MACE-MPA-0 (machine-learned potential) predicts that MgCd2CoO4 (Cm) (-3% strain applied along the [001] axis) has an atomic volume of 14.4 Å³/atom.